Formula & Symmetry & Case & Functional & Remark & Result & measured \\
\hline
fluorite-type LuH$_{2}$ & Fm$\bar{3}$m, no. 225 & neutral vacancy on the Lu sublattice, supercell size: 24 atoms, chemical potential limit: H-rich & PET-MAD-S 1.6 (machine-learned potential) & - & ΔE$_{f}$ -0.2 eV & - \\
MoRuN$_{2}$ & P6$_{3}$/mmc, no. 194 & (11$\bar{2}$0) facet, 5.8 Å thick film & GGA-PBE & - & mean nearest-neighbour (NN) spacing 2.032 Å; distance between the top and bottom atomic planes of the slab 4.281 Å; shortest nearest-neighbor distance 2.005 Å & - \\
HgZn$_{3}$S$_{4}$ & Cm, no. 8 & (010) facet, 3.9 Å thick film & PBEsol+D3(BJ) & - & EA 3.5 eV & - \\
Bi2O2Te & I4/mmm & (100) surface, 5.9 Å film & LDA & - & surface formation energy 0.9 J/m² & - \\
KBiS2 & - & (11-20) film, about 10 Å thick & LDA & - & IP 4.6 eV & - \\
AuCuSn$_{2}$ & P$\bar{3}$m1, no. 164 & (10$\bar{1}$0) facet, 11.0 Å thick film & optB88-vdW & doubtful & density of states within about 0.2 eV of the Fermi energy 0.438 states/eV per atom & - \\
CoPd & P$\bar{3}$m1, no. 164 & (10$\bar{1}$0) facet, 9.1 Å thick film & vdW-DF2 & - & density of states within about 0.2 eV of the Fermi energy 0.985 states/eV per atom; spin polarisation in the vicinity of the Fermi level -66.36 %; largest atomic spin magnetic moment 1.891 Bohr magnetons & - \\
HfTiSi$_{2}$ & Pmc2$_{1}$, no. 26 & (010) facet, 10.2 Å thick film & GGA-PBEsol & - & density of states within about 0.2 eV of the Fermi energy 0.689 states/eV per atom & - \\
rock-salt SnTe & Fm-3m & (001) surface, 15.7 Å film & rSCAN & - & IP 4.1 eV & - \\
hcp Sr & P63/mmc & (10-10) surface, 3.6 Å film & optB86b-vdW & - & density of states within about 0.2 eV of the Fermi energy 1.562 states/eV per atom & - \\
Li$_{6}$ZnGa$_{2}$ & C2/m, no. 12 & - & PET-OMat-S (machine-learned potential) & - & elastic Debye temperature θ$_{D}$ 243.3 K & - \\
TiNbO4 & Cmmm & (010) surface, 10.1 Å film & GGA-PBEsol & - & density of states within about 0.2 eV of the Fermi energy 0.564 states/eV per atom & - \\
NaLaZr$_{2}$O$_{6}$ & I$\bar{4}$2m, no. 121 & - & GGA-PBE & - & mean atomic volume 14 Å^3/atom & - \\
BaReO$_{3}$ & P6$_{3}$/mmc, no. 194 & - & GGA-PBEsol & - & density of states within about 0.4 eV of the Fermi energy 0.476 states/eV per atom & - \\
InSb & - & thin (110)-oriented layer, approx. thickness 9 Å, As instead of the outermost Sb & PBE+D3 & - & EA 4.2 eV & - \\
Si$_{3}$GeC$_{2}$ & P2$_{1}$, no. 4 & - & TPSS & - & calculated bandgap energy 0.0 eV & - \\
Mg$_{2}$SiGeO$_{6}$ & Cm, no. 8 & neutral vacancy on the O sublattice (next to 1 Ge and 2 Mg), relative to the pure elements, supercell of 30 atoms & GGA-PBE & - & ΔE$_{f}$ 3.6 eV & - \\
PdNi$_{5}$ & C2/m, no. 12 & (100) facet, 3.8 Å thick film & MEAM (force field) & - & surface formation energy 1.9 J/m² & - \\
AlSb & - & thin (11$\bar{2}$0)-oriented layer, approx. thickness 11 Å, As instead of the outermost Sb & HSE & - & IP 5.7 eV & - \\
Na$_{3}$SbO$_{3}$ & I$\bar{4}$3m, no. 217 & N-on-O substitution, on 1 of 12 sublattice sites & GGA-PBEsol & - & M$_{tot}$ per cell 1 Bohr magnetons & - \\
Ga4AlPAs4 & Imm2 & (100) surface, 8.0 Å film & r2SCAN+D4 & doubtful: it includes the strain energy of another functional's geometry & surface formation energy 0.9 J/m² & - \\
MnSb$_{2}$F$_{12}$ & P$\bar{1}$, no. 2 & nanosheet, 2-layer stack & HSE & - & largest atomic spin magnetic moment 4.281 Bohr magnetons & - \\
Mo4Se7Te & P3m1 & neutral Se vacancy (site 5 of 7), 36-atom cell & PBE+D3(BJ) & - & calculated energy separation between the highest filled and lowest empty states 0.000 eV & - \\
defect chalcopyrite CdGa$_{2}$S$_{4}$ & I$\bar{4}$, no. 82 & - & GGA-PBEsol & - & lattice parameter along the a axis 5.517 Å; unit-cell parameter c 10.18 Å; mass density 4.073 g/cm^3; mean nearest-neighbour (NN) spacing 2.319 Å; Ga–neighbour distance averaged over the 4 closest atoms 2.285 Å & a = 5.577, c = 10.08 Å (defect chalcopyrite, 298 K), density = 4.03 g/cm³ (defect chalcopyrite) \\
LiAgCl$_{2}$ & Pmmn, no. 59 & - & r²SCAN & - & hole conductivity effective mass (directional harmonic mean) 0.983 m₀ & - \\
Ta4As3P & C2 & - & PET-OMAD-S (machine-learned potential) & - & formation enthalpy -0.7 eV/atom & - \\
TiMo & Cmmm, no. 65 & (010) facet, 4.6 Å thick film & LDA & - & workfunction 5.0 eV & - \\
PdZnAl$_{6}$ & Pmmm, no. 47 & Au-on-Pd substitution, 25% Au doping & r²SCAN & - & density of states within about 0.4 eV of the Fermi energy 0.320 states/eV per atom & - \\
orthorhombic BaCl2 & Pnma & (001) surface, 4.7 Å film & HSE06@PBE & - & calculated bandgap energy 7.1 eV & - \\
SnZr$_{3}$O$_{4}$F$_{6}$ & Fm$\bar{3}$m, no. 225 & - & GGA-PBE & - & m$_{e}$* 1.04 m₀ & - \\
NbNO & I4$_{1}$md, no. 109 & (110) facet, 5.6 Å thick film & GGA-PBE & - & EA 4.5 eV & - \\
HfTi$_{2}$N$_{3}$ & C2/c, no. 15 & (010) facet, 13.8 Å thick film & GGA-PBEsol & - & surface formation energy 3.0 J/m² & - \\